compound, theory, result
AlH3F on the Al/Rh-terminated (110) surface of RhAl, rev-vdW-DF2, "d(Al_ads–Rh_surf), shortest 2.55 Å; d_min(Al_ads-Al_surf) 2.78 Å; d(F_ads–Al_surf), shortest 1.91 Å; d(H_ads–Rh_surf), shortest 1.65 Å; r(Al–F) within the adsorbate 1.82 Å; largest Al-H bond length inside the adsorbate 1.96 Å"
adsorbed AlF2 on Rh(211), rev-vdW-DF2, "d(Al_ads–Rh_surf), shortest 2.52 Å; d(F_ads–Rh_surf), shortest 2.31 Å; largest Al-F bond length inside the adsorbate 1.74 Å"